Simulation summary

SiC (space group P6₃mc), He_i at the C core of the vacancy-type Frank partial, 4H polytype, b = 1/4[0001], u = ⟨11-20⟩, stacking-fault plane (0001), lowest-energy core model found, linear defect density 1 per 12.3 Å | r2SCAN | nearest-neighbor distance of He at the dislocation core, charge state 0: 2.12 Å | Löwdin charge on He at the dislocation core in charge state 0: 0.06 e | lowest-energy site to core center distance (q = 0): 3.1 Å | percentage excess in Voronoi volume, in the pristine core, at its preferred site in charge state 0: 7.0 %